DFT results

[optB88-vdW] AuNb₇ in P4/mmm, 16 GPa: calculated band gap = 0.00 eV